We ran r2SCAN on a neutral Ca vacancy in NaCaPt2Ge [C2, monoclinic] and found that its ΔM<sub>tot</sub> per vacancy is 0.00 Bohr magnetons.
When a neutral hafnium-site vacancy in HfO<sub>2</sub> [Pbcn, orthorhombic] is calculated with r2SCAN, the ΔM<sub>tot</sub> per vacancy is 2 Bohr magnetons.
When a neutral nitrogen-site vacancy in ZnZr<sub>2</sub>N [Cmcm, orthorhombic] is calculated with r2SCAN, the ΔM<sub>tot</sub> per vacancy is 0.00 Bohr magnetons.
We ran r²SCAN+rVV10 on a neutral In vacancy in Ba3In4Bi4 [Immm] and found that its ΔM<sub>tot</sub> per vacancy is 0.00 Bohr magnetons.
We ran r²SCAN+rVV10 on a neutral bismuth-site vacancy in Bi<sub>3</sub>Au<sub>2</sub> [P6<sub>3</sub>/mmc, hexagonal] and found that its ΔM<sub>tot</sub> per vacancy is 0.00 Bohr magnetons.
When a neutral oxygen-site vacancy in WCaSr<sub>2</sub>O<sub>6</sub> [P2<sub>1</sub>/c, monoclinic] is calculated with r2SCAN, the ΔM<sub>tot</sub> per vacancy is 0.00 Bohr magnetons.
We ran r²SCAN+rVV10 on a neutral nitrogen-site vacancy in hexagonal antiperovskite Ba<sub>3</sub>SbN [P6<sub>3</sub>/mmc, hexagonal] and found that its ΔM<sub>tot</sub> per vacancy is 0.00 Bohr magnetons.
We ran r2SCAN on a neutral oxygen-site vacancy in Co<sub>5</sub>O<sub>8</sub> [C2/m, monoclinic] and found that its ΔM<sub>tot</sub> per vacancy is 0.93 Bohr magnetons.
We ran r2SCAN on a neutral Cu vacancy in Cu2InGaTe4 [I-4] and found that its ΔM<sub>tot</sub> per vacancy is 0.00 Bohr magnetons.
When a neutral nickel-site vacancy in AlNi<sub>3</sub>Li<sub>2</sub>O<sub>6</sub> [C2, monoclinic] is calculated with r²SCAN+U, the ΔM<sub>tot</sub> per vacancy is 0.00 Bohr magnetons.
When a neutral manganese-site vacancy in Ga<sub>8</sub>MnV [Pm-3m, cubic] is calculated with r2SCAN, the ΔM<sub>tot</sub> per vacancy is 1.3 Bohr magnetons.
We ran r2SCAN on a neutral manganese-site vacancy in L21 MnRu<sub>2</sub>Si and found that its ΔM<sub>tot</sub> per vacancy is 3.77 Bohr magnetons.